Crystal  Space group  Case  Method  Remark  Result
free-standing 1T-SnS2 monolayer with B at the Sn site  -  -  r2SCAN+rVV10 with spin–orbit coupling  such values missed their lab check  transition level above valence band (+1/-1) 1.27 eV; transition level below conduction band (+1/-1) 0.68 eV; transition level relative to the vacuum level (+1/-1) -5.84 eV
SiO2  P3121  low-quartz structure, tension ∥ [2-1-13], all other σij = 0  r2SCAN meta-GGA  this method missed its lab check; the indices depend on the axes' setting, which may be turned 180° about c from the usual one; the crystal gives way abruptly  ideal tensile strength (first peak of the true stress) 51.0 GPa
InGaZnO4 (amorphous, bare surface)  -  C atom (in C2H5; bonded to 2 H and C, and to Ga of the surface) of reacted AlEt3 (split into C4H10Al (on O) and C2H5 (on Ga)), surface concentration Γ = 0.86 nm⁻²  HSE06 ΔSCF on r2SCAN+rVV10 geometries  its lab check passed, but had no case like this; one small patch, and a learned potential made the glass; other products may be lower  core-level C 1s binding energy (from the vacuum level of the adsorbate-free surface, calibrated to one measured line) 289.79 eV
otherwise H-covered Si(001)-2×1  -  band of the bend of GeH bonded to Cl and two Si (the higher in wavenumber of 2 such; one mode per cell) at the reacting site before the step Cl* + H* → HCl(g) (with one atom from each of two neighbouring top atoms that aren't dimerised (GeH-Cl and GeH-H); each site atom also has an outer H), 2.4 nm² cell  r2SCAN+rVV10  not checked against measurements; this method's intensities are noisy on Si and Ge, and weak ones by twofold or more  infrared intensity (per cell, field normal to the surface) 7.5 km/mol
the (310) twin boundary in monoclinic HfO2  -  -  r2SCAN meta-GGA  a lower structure may exist  radius of the largest interstitial hole, to the nearest nucleus 2.34 Å
the intrinsic stacking fault on (111) in a random zinc-blende CdTe0.833Se0.167 alloy  -  without segregation  r2SCAN meta-GGA  -  expansion normal to the fault 0.014 Å
pristine m-WO3(001)  -  ordered monolayer of the alcohol C10H5F17O (R-OH → RO* + H*, R = 1H,1H,2H,2H-perfluorodecyl, H* on a surface anion), coverage 3.69 molecules nm⁻², 2 per surface cell  r2SCAN+rVV10 on rev-vdW-DF2 geometries  this kind of calculation missed its lab check; such changes were mostly too negative; protons moved, so the layer isn't quite the equation's product  change in work function on coating (the step in the vacuum level, with no band bending) -0.39 eV
gas-phase reaction SnCl4 + H2S → SnCl3(SH) + HCl  -  -  r2SCAN-D4//PBE0-D3(BJ)  not checked against measurements; the barrier from the reactants' complex may be much higher  activation enthalpy at 298 K (one step, from separated reactants) 49.9 kJ/mol
surface reaction AlCl3F* → AlCl2F* + Cl* on the Al-terminated γ-TiAl(110) surface  -  -  rev-vdW-DF2  this method puts whole depositions too far uphill  reaction energy (each species adsorbed separately) -0.19 eV
gas-phase reaction AlMe2(iPr-amd) → AlMe2 + iPr-amd  -  iPr-amd: N,N'-diisopropylacetamidinato  a collision-limit estimate on ωB97M(2)//PBE0-D3(BJ)  not checked against measurements  log10 of an upper bound on the high-pressure rate constant in s⁻¹ (200 °C) -36.4; log10 of an upper bound on the high-pressure rate constant in s⁻¹ (300 °C) -26.5; log10 of an upper bound on the high-pressure rate constant in s⁻¹ (400 °C) -19.6
chlorine impurity at the CSL Σ3 (111)[1-10] symmetric tilt boundary in face-centred cubic rhodium  -  areal solute density 1/0.75 nm⁻²  r2SCAN meta-GGA  not checked against measurements; the host has moments that may be an artifact  free-surface segregation energy from a substitutional site in bulk Rh (negative if bound) (solute left where the cleavage finds it) -3.75 eV
loss of one H atom from adsorbed CH3CH(CH3)OH to the Ir(111) surface, leaving CH3CH(CH3)O* and H*  -  -  rev-vdW-DF2  this method missed its lab check  activation barrier from the adsorbed reactant 0.71 eV; energy of the transition state relative to the gas-phase reactant -0.16 eV
HF adsorbed on the clean α-Al2O3(1-102) surface  -  coverage 0.82 per nm², reacted: split into F (on Al) and H (on O), 1 F-H bond opened  r2SCAN+rVV10  -  shortest bond from adsorbate F to surface Al 1.72 Å; shortest bond from adsorbate H to surface O 0.99 Å; shortest hydrogen bond (O-H···F, from the surface's H to the acceptor) 1.75 Å
isolated neutral Ag–Lu diatomic system  -  lowest state found, referenced to the free atoms  scalar-relativistic ωB97M-V  not checked against measurements  interaction energy (0.9 Å apart) 381.9 eV; interaction energy (1 Å apart) 232.6 eV; interaction energy (1.1 Å apart) 145.5 eV; interaction energy (1.2 Å apart) 92.78 eV; interaction energy (1.3 Å apart) 59.82 eV; interaction energy (1.4 Å apart) 38.63 eV
sinoite (Si2N2O)  -  complex formed by a substitutional P impurity at the Si site and H at an interstitial site, charge +1, spin 1/2, about C1 symmetry, nucleus: P with 1 O at 1.55 Å and 3 N at 1.64 Å, part of the defect, 3.09 Å from the atom with the most spin  HSE06 hybrid DFT  this charge is never the stable one; the isotropic part lacks core polarization  isotropic ³¹P hyperfine coupling a 0.46 MHz; axial ³¹P hyperfine coupling b (A∥ = a + 2b) 1.19 MHz
Sn on W's site beside a vacancy of Se in free-standing monolayer 2H-WSe2  -  -  HSE06 hybrid DFT  a lower bound, as the guest's own compounds aren't counted; not checked against measurements  formation energy when neutral (W-rich, with Sn from α-Sn) 5.26 eV; formation energy when neutral (Se-rich, with Sn from α-Sn) 4.29 eV
isolated neutral As–Pd diatomic system  -  lowest-energy state found, μ > 0 for Pd(δ+) polarity  scalar-relativistic r2SCAN  -  dipole moment (0.7 Å apart) -2.18 D; dipole moment (0.8 Å apart) -1.85 D; dipole moment (0.9 Å apart) -0.73 D; dipole moment (1 Å apart) -1.67 D; dipole moment (1.1 Å apart) -1.08 D; dipole moment (1.2 Å apart) -0.52 D
N on O's site in amorphous Ga-Zn oxide (Ga:Zn = 1:2)  -  at an O site originally bonded to Ga at 1.92 Å, Zn at 1.96 Å, Zn at 1.99 Å, Zn at 2.09 Å  HSE06 hybrid DFT  a learned potential made the glass; not checked against measurements, and a related check on crystals missed; one site in one model  reaction energy of filling the O vacancy (negative if favourable) (from ½N2, charge 0 when empty and -1 when filled, Fermi level at the conduction band minimum) 0.10 eV; reaction energy of filling the O vacancy (negative if favourable) (from ½N2, charge +2 when empty and -1 when filled, Fermi level at the conduction band minimum) -0.62 eV
perovskite SrTiO3 with 1 Sr replaced by Ba in a supercell of 4 formula units  -  coherent (110) film in the Pm phase at +2% in-plane strain, pseudocubic axes chosen so that a ≤ b  GGA-PBEsol  not checked against measurements; for one orientation of the dopants  lattice constant a 3.937 Å; lattice constant b 3.937 Å; lattice constant c 3.996 Å; volume per formula unit 61.90 Å³; mean bond angle at the anions that join octahedra 172.0 degrees; largest deviation of a cell angle from 90° 1.8 degrees
w-AlN  -  stress-free, uniform polarization reversal through the layered hexagonal structure  r2SCAN+rVV10  -  spontaneous polarization (half the charge switched along c) 135.0 μC/cm²; mean travel of the anions relative to the cations 1.177 Å; effective charge of an anion over its travel -2.97 e
Ba3Hg10In  Immm  crystal structure from r²SCAN, cell edges a, b, c in order of increasing length  r2SCAN with spin–orbit coupling  -  product ρλ of resistivity and mean free path (constant mean free path, along a) 25.7 ×10⁻¹⁶ Ω m²; product ρλ of resistivity and mean free path (constant mean free path, along b) 50.7 ×10⁻¹⁶ Ω m²; product ρλ of resistivity and mean free path (constant mean free path, along c) 32.6 ×10⁻¹⁶ Ω m²; product ρλ of resistivity and mean free path (constant mean free path, from the conductivity's mean over directions) 33.6 ×10⁻¹⁶ Ω m²
gas-phase reaction TaEtF4 → TaHF4 + C2H4  -  -  ωB97M-V//PBE0-D3(BJ)  not checked against measurements  reaction enthalpy at 298 K 139.1 kJ/mol; Gibbs energy of reaction at 298 K and 1 bar 96 kJ/mol; Gibbs energy of reaction at 500 K and 1 bar 65 kJ/mol; Gibbs energy of reaction at 700 K and 1 bar 35 kJ/mol
Gd-doped tetragonal (P42/nmc) ZrO2 with Gd on 6.25% of cation sites and compensating vacancies on 1.56% of O sites  -  εxx = εyy = -2% referred to the polar phase's (111) plane, this phase's own lowest-energy orientation, one SQS realization, Zr30Gd2O63  r2SCAN+rVV10  -  density 6.262 g/cm³; effective polar phonon frequency 244 cm-1
gaseous BeF2⁺  -  doublet, cation of: beryllium difluoride  ωB97X-D3(BJ)  -  zero-point energy 0.129 eV